| Crystal | System | Method | Remark | ¹¹⁵In C_Q [MHz] | EFG asymmetry parameter η |
|---|---|---|---|---|---|
| InGaZnO₄ with an amorphous structure | In atom (neighbours O at 2.03, 2.10, 2.15, 2.40 and 2.53 Å; H at 1.92 Å; nearest metal Zn at 3.00 Å; 1.92 Å from the defect) at interstitial H (charge -1; as H on metal; nearest metals In at 1.9 Å, In at 2.0 Å, Zn at 3.3 Å, Zn at 3.3 Å and Ga at 3.3 Å) | r²SCAN | such values missed their lab check, which had only other elements; a learned potential made the glass; usually not the lowest form at this charge | -262 | 0.35 |